DFT results

formula	space group	case	theory	remark	result
In<sub>2</sub>Ga<sub>2</sub>SSe<sub>3</sub>	P3m1	-2% [11-20] uniaxial strain	PBE+D3(BJ)	-	total energy per atom referenced to zero strain 2.323 meV per atom; applied uniaxial stress (σ > 0 for tension) -1.449 GPa
InGaP<sub>2</sub>	Cm	at a pressure of 1 GPa	PBE+D3	-	mean atomic volume 23.1 Å3/atom
w-BN	P63mc	+1.5% biaxial strain in the (0001) plane, other dimensions held	mBJ	-	hole eff. mass (directional harmonic avg.) 0.723 m₀
Li<sub>6</sub>CoO<sub>4</sub>	P4<sub>2</sub>/nmc	-	DFT (PBE)	-	mean atomic volume 9.1 Å3/atom
TiIrCo<sub>2</sub>Si<sub>4</sub>	Pm	-	DFT (PBEsol)	-	shortest Ti–neighbor distance in the first coordination shell 2.505 Å; longest Ti bond length in the first coordination shell 2.792 Å
Ni<sub>3</sub>GeSi<sub>2</sub>	P2<sub>1</sub>/m	under biaxial strain of +1% in the (001) plane	DFT (PBEsol)	-	mean atomic volume 11.9 Å3/atom
SrInGe	Pnma	+3% [100] uniaxial strain	revPBE	-	N(E) within ~0.4 eV of E<sub>F</sub> 0.351 states/eV per atom
NaPb	P4/mmm	-	r2SCAN meta-GGA	doubtful	mean magnitude of the group velocity on the Fermi surface 11.09 10⁵ m/s
TaAsBr	P-3m1	-	DFT-LDA	-	enthalpy of formation -0.55 eV atom⁻¹
FeBr<sub>3</sub>	R-3	-	r2SCAN+rVV10	-	mean atomic volume 27.1 Å3/atom
Ba<sub>2</sub>CdHgS<sub>4</sub>	Pmn2<sub>1</sub>	-	DFT (PBEsol)	-	calculated bandgap energy 1.38 eV
Sn<sub>2</sub>GeSi<sub>5</sub>	Cm	-	MACE-MPA-0 (machine-learned potential)	-	Debye temperature Θ<sub>D</sub> from the average sound velocity 323.6 K
W<sub>2</sub>MoO<sub>9</sub>	Cmmm	-	r2SCAN meta-GGA	doubtful	hole eff. mass (directional harmonic avg.) 1.847 m₀
BeSnCTe	I2<sub>1</sub>2<sub>1</sub>2<sub>1</sub>	-	DFT (PBE)	doubtful: it includes the strain energy of another functional's geometry	enthalpy of formation 0.48 eV atom⁻¹
Sc<sub>5</sub>Al<sub>3</sub>N<sub>8</sub>	R-3m	-3% [1-100] uniaxial strain	DFT (PBEsol)	-	calculated minimum direct energy gap 1.281 eV
Ge<sub>2</sub>BiSb<sub>3</sub>Te<sub>8</sub>	Cm	-2.4% [100] uniaxial strain	DFT (PBEsol)	-	mean atomic volume 31.5 Å3/atom